Computed values

Cu₃NiAl₆ [Amm2]
functional: DFT-PBEsol
remark: doubtful: the cell and its end members may not have kept one structure
ΔH_mix relative to Ni₂Al₃ (I4/mmm) and Cu₂Al₃ (I4/mmm): 15.12 meV per atom

CuNi₃Al₆ [Amm2]
functional: hybrid DFT (HSE06)
remark: doubtful: the cell and its end members may not have kept one structure
ΔH_mix relative to Ni₂Al₃ (I4/mmm) and Cu₂Al₃ (I4/mmm): 2.962 meV per atom

CuNiAl₃ [Cmcm]
functional: DFT (r2SCAN)
remark: doubtful: the cell and its end members may not have kept one structure
ΔH_mix relative to Ni₂Al₃ (I4/mmm) and Cu₂Al₃ (I4/mmm): 26.16 meV per atom